| Compound | Space group | Case | Functional | Remark | Result |
|---|---|---|---|---|---|
| Ni | #225 | [211] tensile deformation with full transverse and shear relaxation | PBEsol | - | magnetic moment per 1-atom cell at 0% tensile strain 0.62 μ_B; magnetic moment per 1-atom cell at 1% tensile strain 0.62 μ_B; magnetic moment per 1-atom cell at 2.5% tensile strain 0.62 μ_B; magnetic moment per 1-atom cell at 5% tensile strain 0.63 μ_B; magnetic moment per 1-atom cell at 7.5% tensile strain 0.63 μ_B |
| AlN | #186 | ordered C-for-Al substitution (1 per 8 Al sites), wz-Al7CN8, charge-neutral, SG Cm, shear loading on (10-10) along [-12-10], remaining stresses relaxed | r2SCAN | the cell distorts with no load, and only one orientation of that was followed | μ_tot per 16-atom cell (shear strain γ = 17.5%) 1 μ_B; μ_tot per 16-atom cell (shear strain γ = 19%) 1 μ_B; μ_tot per 16-atom cell (shear strain γ = 21%) 1 μ_B; μ_tot per 16-atom cell (shear strain γ = 24.5%) 1 μ_B |
| TiN | #225 | ordered Cr-for-Ti substitution (1 per 8 Ti sites), neutral Ti7CrN8 cell of symmetry Fm-3m, in tension along [100], other stresses relaxed | r2SCAN | the structure may change to another form before the highest stress; the magnetic moment jumps along the path | magnetic moment per 16-atom cell at 7.5% tensile strain 1.52 μ_B; magnetic moment per 16-atom cell at 10% tensile strain 2.41 μ_B; magnetic moment per 16-atom cell at 12.5% tensile strain 2.5 μ_B; magnetic moment per 16-atom cell at 15% tensile strain 2.43 μ_B; magnetic moment per 16-atom cell at 17.5% tensile strain 2.35 μ_B; magnetic moment per 16-atom cell at 20% tensile strain 2.26 μ_B |